| Crystal | Space group | Case | Method | Remark | Result |
|---|---|---|---|---|---|
| MgO | - | substitutional Bi on the Mg site (Bi_Mg), defect charge +1, concentration 1e20 cm⁻³, carrier-phonon scattering not included | HSE06 (partly with r2SCAN force constants) + T-matrix and Boltzmann transport | the same calculation in r2SCAN missed its lab check on dopants that give free carriers; the defect's scattering is probably a little low | average inverse relaxation time for phonon-defect scattering at 2 THz 10 ns⁻¹; average inverse relaxation time for phonon-defect scattering at 3 THz 320 ns⁻¹; average inverse relaxation time for phonon-defect scattering at 4 THz 240 ns⁻¹; average inverse relaxation time for phonon-defect scattering at 6 THz 100 ns⁻¹; average inverse relaxation time for phonon-defect scattering at 8 THz 160 ns⁻¹; average inverse relaxation time for phonon-defect scattering at 12 THz 220 ns⁻¹ |
| ZnInGaO4 | R3m, #160 | substitutional Ca on the Zn site (Ca_Zn), ordered cell, neutral defect density 1e20 cm⁻³ | PBEsol (partly with r2SCAN force constants) + T-matrix and Boltzmann transport | the same calculation in r2SCAN missed its lab check; the real, disordered material conducts heat much less well | average inverse relaxation time for phonon-defect scattering at 0.5 THz 0.026 ns⁻¹; average inverse relaxation time for phonon-defect scattering at 1 THz 0.34 ns⁻¹; average inverse relaxation time for phonon-defect scattering at 1.5 THz 2.4 ns⁻¹; average inverse relaxation time for phonon-defect scattering at 2 THz 4.8 ns⁻¹; average inverse relaxation time for phonon-defect scattering at 3 THz 31 ns⁻¹; average inverse relaxation time for phonon-defect scattering at 4 THz 15 ns⁻¹ |
| wurtzite AlN | P63mc | Mn on Al's site, charge -1, 5 unpaired electrons, no free-carrier scattering, 1e20 defects/cm³ | r2SCAN + T-matrix and Boltzmann transport | this method missed its lab check on dopants that give free carriers; the defect's scattering is probably a little low; leaves out scattering by the defect's spin or reorientation | average inverse relaxation time for phonon-defect scattering at 2 THz 0.38 ns⁻¹; average inverse relaxation time for phonon-defect scattering at 3 THz 3.2 ns⁻¹; average inverse relaxation time for phonon-defect scattering at 4 THz 31 ns⁻¹; average inverse relaxation time for phonon-defect scattering at 6 THz 150 ns⁻¹; average inverse relaxation time for phonon-defect scattering at 8 THz 81 ns⁻¹; average inverse relaxation time for phonon-defect scattering at 12 THz 94 ns⁻¹ |
| 4H-SiC | P63mc, #186 | substitutional Ti on the C site (Ti_C), 4H structure, Ti relaxed to an interstitial-like position next to the vacant hexagonal carbon site, defect charge +2, 1×10²⁰ defects per cm³, excluding scattering by free carriers | r2SCAN + T-matrix and Boltzmann transport | this method missed its lab check on dopants that give free carriers; the defect's scattering is probably a little low | average inverse relaxation time for phonon-defect scattering at 2 THz 0.60 ns⁻¹; average inverse relaxation time for phonon-defect scattering at 3 THz 4.1 ns⁻¹; average inverse relaxation time for phonon-defect scattering at 4 THz 28 ns⁻¹; average inverse relaxation time for phonon-defect scattering at 6 THz 120 ns⁻¹; average inverse relaxation time for phonon-defect scattering at 8 THz 250 ns⁻¹; average inverse relaxation time for phonon-defect scattering at 12 THz 200 ns⁻¹ |
| alpha-Al2O3 | R-3c, #167 | H interstitial defect (H_i), defect charge -1, concentration 1e20 cm⁻³, carrier-phonon scattering not included | r2SCAN + T-matrix and Boltzmann transport | this method missed its lab check on dopants that give free carriers; the defect's scattering is probably a little low | average inverse relaxation time for phonon-defect scattering at 2 THz 0.72 ns⁻¹; average inverse relaxation time for phonon-defect scattering at 3 THz 3.8 ns⁻¹; average inverse relaxation time for phonon-defect scattering at 4 THz 12 ns⁻¹; average inverse relaxation time for phonon-defect scattering at 6 THz 110 ns⁻¹; average inverse relaxation time for phonon-defect scattering at 8 THz 120 ns⁻¹; average inverse relaxation time for phonon-defect scattering at 12 THz 140 ns⁻¹ |
| monoclinic ZrO2 | - | Zr vacancy, defect charge -4, concentration 1e20 cm⁻³, carrier-phonon scattering not included | HSE06 (partly with r2SCAN force constants) + T-matrix and Boltzmann transport | the same calculation in r2SCAN missed its lab check on dopants that give free carriers; the defect's scattering is probably a little low; the change in the bonds probably reaches beyond the atoms calculated; the host's anharmonic force constants fit less well than usual; a lower structure may have been missed; this charge state may not be the stable one | average inverse relaxation time for phonon-defect scattering at 1.5 THz 34 ns⁻¹; average inverse relaxation time for phonon-defect scattering at 2 THz 160 ns⁻¹; average inverse relaxation time for phonon-defect scattering at 3 THz 240 ns⁻¹; average inverse relaxation time for phonon-defect scattering at 4 THz 220 ns⁻¹; average inverse relaxation time for phonon-defect scattering at 6 THz 220 ns⁻¹; average inverse relaxation time for phonon-defect scattering at 8 THz 220 ns⁻¹ |
| β-Ga2O3 | C2/m, #12 | Ga vacancy, 1×10²⁰ defects per cm³ on octahedral gallium sites, each of charge -3, ignoring scattering by free electrons and holes | PBEsol (partly with r2SCAN force constants) + T-matrix and Boltzmann transport | the same calculation in r2SCAN missed its lab check on dopants that give free carriers; the defect's scattering is probably a little low; the longest shear waves are probably too slow; a lower structure may have been missed; this charge state may not be the stable one | average inverse relaxation time for phonon-defect scattering at 1 THz 1.6 ns⁻¹ |
| zinc-blende GaAs | F-43m | I on As's site, charge +2, no free-carrier scattering, 1e20 defects/cm³ | PBEsol (partly with r2SCAN force constants) + T-matrix and Boltzmann transport | the same calculation in r2SCAN missed its lab check on dopants that give free carriers; the defect's scattering is probably a little low | average inverse relaxation time for phonon-defect scattering at 0.5 THz 0.063 ns⁻¹; average inverse relaxation time for phonon-defect scattering at 1 THz 1.7 ns⁻¹; average inverse relaxation time for phonon-defect scattering at 1.5 THz 36 ns⁻¹; average inverse relaxation time for phonon-defect scattering at 2 THz 57 ns⁻¹; average inverse relaxation time for phonon-defect scattering at 3 THz 42 ns⁻¹; average inverse relaxation time for phonon-defect scattering at 4 THz 76 ns⁻¹ |
| Si | - | Ar interstitial defect (Ar_i), defect conc. 1E20/cm³, charge 0 | r2SCAN + T-matrix and Boltzmann transport | this method missed its lab check | average inverse relaxation time for phonon-defect scattering at 1 THz 0.13 ns⁻¹; average inverse relaxation time for phonon-defect scattering at 1.5 THz 0.77 ns⁻¹; average inverse relaxation time for phonon-defect scattering at 2 THz 3.2 ns⁻¹; average inverse relaxation time for phonon-defect scattering at 3 THz 47 ns⁻¹; average inverse relaxation time for phonon-defect scattering at 4 THz 120 ns⁻¹; average inverse relaxation time for phonon-defect scattering at 6 THz 160 ns⁻¹ |
| InP | - | substitutional Ru on the In site (Ru_In), defect charge +1, concentration 1e20 cm⁻³, carrier-phonon scattering not included | r2SCAN + T-matrix and Boltzmann transport | this method missed its lab check on dopants that give free carriers; the defect's scattering is probably a little low | average inverse relaxation time for phonon-defect scattering at 0.5 THz 0.015 ns⁻¹; average inverse relaxation time for phonon-defect scattering at 1 THz 0.49 ns⁻¹; average inverse relaxation time for phonon-defect scattering at 1.5 THz 8.4 ns⁻¹; average inverse relaxation time for phonon-defect scattering at 2 THz 37 ns⁻¹; average inverse relaxation time for phonon-defect scattering at 3 THz 54 ns⁻¹ |
| AlAs | - | Zn interstitial defect (Zn_i), defect charge +2, concentration 1e20 cm⁻³, carrier-phonon scattering not included | r2SCAN + T-matrix and Boltzmann transport | this method missed its lab check on dopants that give free carriers; the defect's scattering is probably a little low | average inverse relaxation time for phonon-defect scattering at 0.5 THz 0.015 ns⁻¹; average inverse relaxation time for phonon-defect scattering at 1 THz 0.33 ns⁻¹; average inverse relaxation time for phonon-defect scattering at 1.5 THz 3.1 ns⁻¹; average inverse relaxation time for phonon-defect scattering at 2 THz 34 ns⁻¹; average inverse relaxation time for phonon-defect scattering at 3 THz 82 ns⁻¹; average inverse relaxation time for phonon-defect scattering at 4 THz 80 ns⁻¹ |
| wurtzite BeO | P63mc, #186 | O vacancy, defect conc. 1E20/cm³, charge 0 | HSE06 (partly with r2SCAN force constants) + T-matrix and Boltzmann transport | the same calculation in r2SCAN missed its lab check; a lower structure may have been missed; this charge state may not be the stable one | average inverse relaxation time for phonon-defect scattering at 3 THz 0.32 ns⁻¹; average inverse relaxation time for phonon-defect scattering at 4 THz 1.0 ns⁻¹; average inverse relaxation time for phonon-defect scattering at 6 THz 5.3 ns⁻¹; average inverse relaxation time for phonon-defect scattering at 8 THz 19 ns⁻¹; average inverse relaxation time for phonon-defect scattering at 12 THz 65 ns⁻¹; average inverse relaxation time for phonon-defect scattering at 16 THz 79 ns⁻¹ |
| zinc blende AlP | F-43m, #216 | substitutional Ge on the Al site (Ge_Al), defect charge +1, concentration 1e20 cm⁻³, carrier-phonon scattering not included | HSE06 (partly with r2SCAN force constants) + T-matrix and Boltzmann transport | the same calculation in r2SCAN missed its lab check on dopants that give free carriers; the defect's scattering is probably a little low | average inverse relaxation time for phonon-defect scattering at 1 THz 0.11 ns⁻¹; average inverse relaxation time for phonon-defect scattering at 1.5 THz 0.64 ns⁻¹; average inverse relaxation time for phonon-defect scattering at 2 THz 2.6 ns⁻¹; average inverse relaxation time for phonon-defect scattering at 3 THz 31 ns⁻¹; average inverse relaxation time for phonon-defect scattering at 4 THz 57 ns⁻¹; average inverse relaxation time for phonon-defect scattering at 6 THz 29 ns⁻¹ |
| rutile GeO2 | P42/mnm | N on O's site, charge -1, no free-carrier scattering, 1e20 defects/cm³ | HSE06 (partly with r2SCAN force constants) + T-matrix and Boltzmann transport | the same calculation in r2SCAN missed its lab check on dopants that give free carriers; the defect's scattering is probably a little low | average inverse relaxation time for phonon-defect scattering at 1.5 THz 0.028 ns⁻¹; average inverse relaxation time for phonon-defect scattering at 2 THz 0.093 ns⁻¹; average inverse relaxation time for phonon-defect scattering at 3 THz 0.69 ns⁻¹; average inverse relaxation time for phonon-defect scattering at 4 THz 4.1 ns⁻¹; average inverse relaxation time for phonon-defect scattering at 6 THz 27 ns⁻¹; average inverse relaxation time for phonon-defect scattering at 8 THz 24 ns⁻¹ |
| diamond (C) | - | Gd on a lattice site (Gd_C), defect charge -1, concentration 1e20 cm⁻³, carrier-phonon scattering not included | HSE06 (partly with r2SCAN force constants) + T-matrix and Boltzmann transport | the same calculation in r2SCAN missed its lab check on dopants that give free carriers; from a small supercell, whose images affect the defect strongly | average inverse relaxation time for phonon-defect scattering at 4 THz 66 ns⁻¹; average inverse relaxation time for phonon-defect scattering at 6 THz 25 ns⁻¹; average inverse relaxation time for phonon-defect scattering at 8 THz 34 ns⁻¹; average inverse relaxation time for phonon-defect scattering at 12 THz 87 ns⁻¹; average inverse relaxation time for phonon-defect scattering at 16 THz 170 ns⁻¹; average inverse relaxation time for phonon-defect scattering at 24 THz 140 ns⁻¹ |
| c-BN | - | Fe interstitial defect (Fe_i), defect charge +2, concentration 1e20 cm⁻³, carrier-phonon scattering not included | r2SCAN + T-matrix and Boltzmann transport | this method missed its lab check on dopants that give free carriers; the defect's scattering is probably a little low; rough, as a distortion around the defect is nearly unstable | average inverse relaxation time for phonon-defect scattering at 3 THz 14 ns⁻¹; average inverse relaxation time for phonon-defect scattering at 4 THz 190 ns⁻¹; average inverse relaxation time for phonon-defect scattering at 6 THz 210 ns⁻¹; average inverse relaxation time for phonon-defect scattering at 8 THz 280 ns⁻¹; average inverse relaxation time for phonon-defect scattering at 12 THz 250 ns⁻¹; average inverse relaxation time for phonon-defect scattering at 16 THz 200 ns⁻¹ |